{"compound": "CHOH_ads → HCO_ads + H_ads on silicon-terminated Mo5Si3(110)", "method": "r2SCAN+rVV10//rev-vdW-DF2", "remark": "not checked against measurements", "reaction energy E_rxn, non-interacting separate adsorbates [eV]": -0.76}
{"compound": "the reaction SiHF3* → SiF3* + H* on Co/Si-terminated CoSi2(110)", "method": "rev-vdW-DF2", "remark": "not checked against measurements", "reaction energy E_rxn, non-interacting separate adsorbates [eV]": -0.75}
{"compound": "Hf2Si2O5N2 in non-crystalline form", "system": "reaction Si-O + NH3 → Si-NH2 + H-O of one molecule with one Si-O bond, reaction at one typical bond 1.6 Å long, with 2 O and 2 N around the attacked silicon and 1 Si and 2 Hf around the outgoing oxygen, whose remaining bonds lie 94° and 154° from the reacting bond", "method": "r2SCAN+rVV10", "remark": "this method missed its lab check on reaction energies; a learned potential made the glass; other bonds change too; the search is unsure in glasses with a metal", "reaction energy relative to the gas-phase molecule and the pristine glass (negative = exothermic) [eV]": 0.85}
{"compound": "β-Si3N4(0001) with mixed NH2 (6.0 per nm²) and NH (6.0 per nm²) termination", "system": "reaction N-SiH2(NEt2)* + NH2 → N-SiH(NH2)(NEt2)* + H (ligand's substitution by a radical; following N-H* + SiH2(NEt2)2 → N-SiH2(NEt2)* + HNEt2; the grafted Si is bonded to one NH of the surface), slab model with a 1.50 nm² lateral cell", "method": "RPBE//r2SCAN+rVV10", "remark": "not checked against measurements", "ΔE_rxn from the separated reactants to the separated products [eV]": -0.50, "energy of the adsorbed products relative to the separated reactants, before desorption [eV]": -0.47, "desorption energy of the gas-phase product [eV]": -0.04}
{"compound": "TeO2 in non-crystalline form", "system": "reaction Te-O + HF → Te-F + H-O of one molecule with one Te-O bond, one bond chosen as representative, 1.91 Å long, coordination 3 O at the attacked Te and 2 Te at the leaving O, angle at that O 131°", "method": "rev-vdW-DF2 on r2SCAN+rVV10 geometries", "remark": "the same calculation in r2SCAN+rVV10 missed its lab check on reaction energies; a learned potential made the glass; the molecule splits at another bond first; the attacked bond doesn't fully break", "reaction energy relative to the gas-phase molecule and the pristine glass (negative = exothermic) [eV]": -0.29}
{"compound": "conversion of adsorbed CCCH2CH2C(O)O and adsorbed oxygen into adsorbed CCCH2CHC(O)O and adsorbed OH on Ir(100)", "method": "RPBE//rev-vdW-DF2", "remark": "not checked against measurements", "reaction energy E_rxn, non-interacting separate adsorbates [eV]": 0.33}
{"compound": "CH2CH* → C2H2* + H* elementary reaction on Si-terminated ZrSi2 ((021) facet, axes c < a < b)", "method": "rev-vdW-DF2", "remark": "not checked against measurements", "reaction energy E_rxn, non-interacting separate adsorbates [eV]": 0.07}
{"compound": "reaction Ni(tmeda)Cl2* → NiCl2* + tmeda* on Al-terminated Ni2Al3(10-11)", "system": "tmeda: tetramethylethylenediamine", "method": "r2SCAN+rVV10//rev-vdW-DF2", "remark": "this method puts whole depositions too far uphill; may be bound too weakly, as this method favours another spin", "reaction energy E_rxn, non-interacting separate adsorbates [eV]": -0.17}